Calculated properties

We ran DFT (r2SCAN) on a Zn atom (bonded to 5 O; 3.76 Å from the defect) at an O vacancy (charge 0; the missing O was bonded to 1 In and 2 Ga; nearest metals Ga at 1.6 Å, Ga at 1.7 Å, In at 2.0 Å, Ga at 3.0 Å and Ga at 3.3 Å) in amorphous In-Ga-Zn oxide (In:Ga:Zn = 1:4:1) (remark: such values missed their lab check; a learned potential made the glass; the sign means little, as η is near 1) and found that its quadrupole coupling C_Q of ⁶⁷Zn is -26.5 MHz and its field-gradient asymmetry η is 0.93.
We ran LAK on r²SCAN geometries on a Zn atom (bonded to 3 O; 3.81 Å from the defect) at an O vacancy holding one H (charge -1; as H on metal; the missing O was bonded to 1 In and 2 Zn; nearest metals Zn at 1.8 Å, Zn at 2.0 Å, In at 2.2 Å, In at 3.2 Å and Zn at 3.3 Å) in amorphous In-Zn mixed oxide with a molar In-to-Zn ratio of 1:2 (remark: such values missed their lab check; a learned potential made the glass; it may ionize in a larger cell; metals trap two of the electrons, and in HSE06 such forms are almost never as stable as charge +1) and found that its quadrupole coupling C_Q of ⁶⁷Zn is 51.3 MHz.
We ran DFT (r2SCAN) on a Zn atom (bonded to 4 O; 2.90 Å from the defect) at an O vacancy (charge +2; the missing O was bonded to 3 In and 1 Zn; nearest metals In at 2.4 Å, In at 2.4 Å, In at 2.4 Å, Zn at 2.9 Å and In at 3.2 Å) in a-InGaZnO (In:Ga:Zn = 3:1:2) (remark: such values missed their lab check; a learned potential made the glass) and found that its quadrupole coupling C_Q of ⁶⁷Zn is -23.1 MHz and its field-gradient asymmetry η is 0.39.
We ran LAK on r²SCAN geometries on a Zn atom (bonded to 4 O; 3.85 Å from the defect) at an O vacancy holding one H (charge -1; as H on metal; the missing O was bonded to 2 In and 1 Ga; nearest metals Ga at 1.6 Å, In at 2.3 Å, Ga at 3.3 Å, In at 3.6 Å and In at 3.7 Å) in InGaZnO4 (amorphous, low density, 4.75 g/cm³) (remark: such values missed their lab check; a learned potential made the glass; metals trap two of the electrons, and in HSE06 such forms are almost never as stable as charge +1) and found that its quadrupole coupling C_Q of ⁶⁷Zn is -16.1 MHz.
We ran LAK on r²SCAN geometries on a Zn atom (bonded to 5 O; 2.79 Å from the defect) at interstitial H (charge -1; as a hydroxyl; nearest metals In at 2.6 Å, Zn at 2.7 Å, In at 2.7 Å, In at 2.7 Å and Zn at 2.8 Å) in amorphous In-Zn mixed oxide with a molar In-to-Zn ratio of 2:1 (remark: such values missed their lab check; a learned potential made the glass; it may ionize in a larger cell; metals trap two of the electrons, and in HSE06 such forms are almost never as stable as charge +1) and found that its quadrupole coupling C_Q of ⁶⁷Zn is 4.6 MHz.
When a Zn atom (bonded to 4 O; to 5 O without the defect; 3.48 Å from the defect) at an O vacancy (charge +2; the missing O was bonded to 1 In and 2 Zn; nearest metals In at 2.1 Å, Zn at 2.3 Å, Zn at 3.0 Å, Ga at 3.3 Å and Zn at 3.4 Å) in a-InGaZnO (In:Ga:Zn = 1:3:6) is calculated with LAK on r²SCAN geometries (remark: such values missed their lab check; a learned potential made the glass), the quadrupole coupling C_Q of ⁶⁷Zn is 15.9 MHz.
When a Zn atom (bonded to 4 O; 2.25 Å from the defect) at an O vacancy holding one H (charge -1; as H on metal; the missing O was bonded to 3 In and 1 Ga; nearest metals Ga at 1.6 Å, In at 2.2 Å, In at 2.4 Å, In at 2.5 Å and Ga at 3.4 Å) in a-InGaZnO (In:Ga:Zn = 2:1:2) is calculated with DFT (r2SCAN) (remark: such values missed their lab check; a learned potential made the glass; the structure isn't a minimum in HSE06; it may ionize in a larger cell; metals trap two of the electrons, and in HSE06 such forms are almost never as stable as charge +1), the quadrupole coupling C_Q of ⁶⁷Zn is 29.0 MHz and the field-gradient asymmetry η is 0.35.
We ran HSE06 on r²SCAN geometries on a Zn atom (bonded to 5 O at 1.95 to 2.22 Å) in amorphous In-Ga-Zn oxide (In:Ga:Zn = 1:1:4) (defect-free, quenched sample 2) (remark: such values missed their lab check; a learned potential made the glass) and found that its quadrupole coupling C_Q of ⁶⁷Zn is -11.5 MHz.
We ran r²SCAN with semicore states on a Zn atom (bonded to 4 O at 1.92 to 2.04 Å) in a-InGaZnO (In:Ga:Zn = 1:3:2) (sample 7, generated by quenching, no defect introduced) (remark: such values missed their lab check; a learned potential made the glass) and found that its quadrupole coupling C_Q of ⁶⁷Zn is 18.7 MHz.
We ran LAK on r²SCAN geometries on a Zn atom (bonded to 4 O at 1.89 to 2.08 Å) in amorphous In-Zn mixed oxide with a molar In-to-Zn ratio of 1:3 (sample 3, generated by quenching, no defect introduced) (remark: such values missed their lab check; a learned potential made the glass) and found that its quadrupole coupling C_Q of ⁶⁷Zn is 21.2 MHz.
We ran LAK on r²SCAN geometries on a Zn atom (bonded to 4 O at 1.92 to 2.05 Å) in a-InGaZnO (In:Ga:Zn = 1:1:2) (sample 5, generated by quenching, no defect introduced) (remark: such values missed their lab check; a learned potential made the glass) and found that its quadrupole coupling C_Q of ⁶⁷Zn is -20.5 MHz.
We ran LAK on r²SCAN geometries on a Zn atom (with a share of the trapped electrons; neighbours O at 1.94, 1.96 and 2.03 Å; nearest metal In at 2.64 Å; 2.23 Å from the defect) at an O vacancy (charge 0; the missing O was bonded to 2 In and 2 Zn; nearest metals In at 1.4 Å, Zn at 2.2 Å, Zn at 2.6 Å, Zn at 2.6 Å and In at 2.7 Å) in a-InGaZnO (In:Ga:Zn = 5:1:6) (remark: such values missed their lab check; a learned potential made the glass) and found that its quadrupole coupling C_Q of ⁶⁷Zn is -17.1 MHz and its field-gradient asymmetry η is 0.51.
When a Zn atom (bonded to 5 O; 3.95 Å from the defect) at interstitial H (charge -1; as H on metal; nearest metals Ga at 1.7 Å, Ga at 1.7 Å, Ga at 2.8 Å, Ga at 3.1 Å and Zn at 3.3 Å) in a-InGaZnO (In:Ga:Zn = 2:1:1) is calculated with HSE06 on r²SCAN geometries (remark: such values missed their lab check; a learned potential made the glass; usually not the lowest form at this charge), the quadrupole coupling C_Q of ⁶⁷Zn is 20.9 MHz.
When a Zn atom (bonded to 4 O at 1.94 to 2.08 Å) in amorphous Ga-Zn mixed oxide with a molar Ga-to-Zn ratio of 1:5 (sample 1, generated by quenching, no defect introduced) is calculated with LAK on r²SCAN geometries (remark: such values missed their lab check; a learned potential made the glass), the quadrupole coupling C_Q of ⁶⁷Zn is 13.0 MHz.
We ran HSE06 on r²SCAN geometries on a Zn atom (bonded to 4 O; 2.24 Å from the defect) at an O vacancy holding one H (charge +1; as H on metal; the missing O was bonded to 1 In, 2 Ga and 1 Zn; nearest metals Ga at 2.0 Å, Ga at 2.2 Å, Zn at 2.2 Å, In at 2.6 Å and Ga at 2.9 Å) in a-InGaZnO (In:Ga:Zn = 2:3:1) (remark: such values missed their lab check; a learned potential made the glass; includes a lasting rearrangement of the glass) and found that its quadrupole coupling C_Q of ⁶⁷Zn is -30.0 MHz.
We ran LAK on r²SCAN geometries on a Zn atom (bonded to 4 O at 1.97 to 2.05 Å) in amorphous In-Zn mixed oxide with a molar In-to-Zn ratio of 1:1 (sample 1, generated by quenching, no defect introduced) (remark: such values missed their lab check; a learned potential made the glass) and found that its quadrupole coupling C_Q of ⁶⁷Zn is 30.2 MHz.
We ran r²SCAN with semicore states on a Zn atom (bonded to 5 O at 1.90 to 2.48 Å) in a-InGaZnO (In:Ga:Zn = 4:1:1) (sample 4, generated by quenching, no defect introduced) (remark: such values missed their lab check; a learned potential made the glass) and found that its quadrupole coupling C_Q of ⁶⁷Zn is 40.2 MHz.
We ran LAK on r²SCAN geometries on a Zn atom (bonded to 4 O; 3.62 Å from the defect) at an O vacancy (charge 0; the missing O was bonded to 3 In and 1 Zn; nearest metals In at 1.8 Å, Zn at 1.8 Å, In at 2.5 Å, In at 3.1 Å and Zn at 3.6 Å) in amorphous In-Ga-Zn oxide (In:Ga:Zn = 4:2:3) (remark: such values missed their lab check; a learned potential made the glass) and found that its quadrupole coupling C_Q of ⁶⁷Zn is -22.6 MHz.
When a Zn atom (bonded to 4 O; 2.93 Å from the defect) at an O vacancy (charge 0; the missing O was bonded to 2 Ga and 1 Zn; nearest metals Ga at 1.6 Å, Ga at 1.6 Å, Zn at 2.9 Å, Zn at 3.4 Å and Zn at 3.4 Å) in amorphous Ga-Zn mixed oxide with a molar Ga-to-Zn ratio of 1:2 is calculated with HSE06 on r²SCAN geometries (remark: such values missed their lab check; a learned potential made the glass; includes a lasting rearrangement of the glass), the quadrupole coupling C_Q of ⁶⁷Zn is 11.0 MHz.
We ran r²SCAN with semicore states on a Zn atom (bonded to 4 O at 1.90 to 2.14 Å) in amorphous In-Ga-Zn oxide (In:Ga:Zn = 1:2:1) (defect-free, quenched sample 3) (remark: such values missed their lab check; a learned potential made the glass; the sign means little, as η is near 1) and found that its quadrupole coupling C_Q of ⁶⁷Zn is -25.9 MHz.
When a Zn atom (bonded to 4 O; 3.49 Å from the defect) at an O vacancy holding one H (charge -1; as H on metal; the missing O was bonded to 2 In, 1 Ga and 1 Zn; nearest metals In at 1.8 Å, In at 1.9 Å, In at 2.7 Å, In at 3.3 Å and Ga at 3.6 Å) in a-InGaZnO (In:Ga:Zn = 5:1:3) is calculated with LAK on r²SCAN geometries (remark: such values missed their lab check; a learned potential made the glass; it may ionize in a larger cell; metals trap two of the electrons, and in HSE06 such forms are almost never as stable as charge +1), the quadrupole coupling C_Q of ⁶⁷Zn is 16.4 MHz.
We ran r²SCAN with semicore states on a Zn atom (bonded to 4 O at 1.87 to 2.02 Å) in amorphous Ga-Zn oxide (Ga:Zn = 1:1) (defect-free, quenched sample 1) (remark: such values missed their lab check; a learned potential made the glass) and found that its quadrupole coupling C_Q of ⁶⁷Zn is -18.8 MHz.
When a Zn atom (bonded to 4 O; 2.99 Å from the defect) at an O vacancy holding two H (charge +2; as one H on metal and a hydroxyl; the missing O was bonded to 1 In and 3 Zn; nearest metals Zn at 1.7 Å, Zn at 2.2 Å, Zn at 2.2 Å, In at 2.5 Å and Zn at 3.0 Å) in a-InGaZnO (In:Ga:Zn = 2:1:3) is calculated with HSE06 on r²SCAN geometries (remark: such values missed their lab check; a learned potential made the glass; the sign means little, as η is near 1), the quadrupole coupling C_Q of ⁶⁷Zn is -18.7 MHz.
When a Zn atom (bonded to 5 O; 3.58 Å from the defect) at an O vacancy holding one H (charge +1; as H on metal; the missing O was bonded to 4 Zn; nearest metals Zn at 1.8 Å, Zn at 1.8 Å, Zn at 2.4 Å, Zn at 2.9 Å and Zn at 3.1 Å) in amorphous In-Zn mixed oxide with a molar In-to-Zn ratio of 1:5 is calculated with DFT (r2SCAN) (remark: such values missed their lab check; a learned potential made the glass), the quadrupole coupling C_Q of ⁶⁷Zn is 19.1 MHz and the field-gradient asymmetry η is 0.68.